First-principles data

[rev-vdW-DF2] reaction Ta((CH3)3CNH)(NH3)* → Ta((CH3)3CNH)(NH2)* + H* on N-terminated ε-TaN(10-11) (remark: the barrier may be too low, as DFT didn't follow the whole path): N-H distance in the transition state (breaking bond) = 1.38 Å, magnitude of the transition state's imaginary frequency (rigid slab) = 1249 cm-1, net Bader charge on the adsorbate in the transition state = 0.52 e, zero-point correction to the forward barrier = -0.18 eV
[rev-vdW-DF2] transfer of one hydrogen atom from adsorbed Mo(NH₂)Br₂ to the Mo/N-terminated β-Mo₂N(001) surface to leave adsorbed Mo(NH)Br₂: N-H distance in the transition state (breaking bond) = 1.44 Å, magnitude of the transition state's imaginary frequency (rigid slab) = 1280 cm-1, net Bader charge on the adsorbate in the transition state = -0.83 e, zero-point correction to the forward barrier = -0.24 eV
[rev-vdW-DF2] the reaction NH3* → NH2* + H* on Ru(0001) precovered with 9.8 CH per nm², 1.02 nm² cell (remark: the barrier may be too high, as the path starts above the reactants' lowest state): N-H distance in the transition state (breaking bond) = 1.40 Å, magnitude of the transition state's imaginary frequency (rigid slab) = 1294 cm-1, net Bader charge on the adsorbate in the transition state = -0.12 e, zero-point correction to the forward barrier = -0.20 eV
[rev-vdW-DF2] reaction Ti(CH3CH(CH3)O)2(NH3)* → Ti(CH3CH(CH3)O)2(NH2)* + H* on N/Ti-terminated TiN(100) (remark: the barrier may be too low, as DFT didn't follow the whole path): N-H distance in the transition state (breaking bond) = 1.37 Å, magnitude of the transition state's imaginary frequency (rigid slab) = 1154 cm-1, net Bader charge on the adsorbate in the transition state = -0.21 e, zero-point correction to the forward barrier = -0.15 eV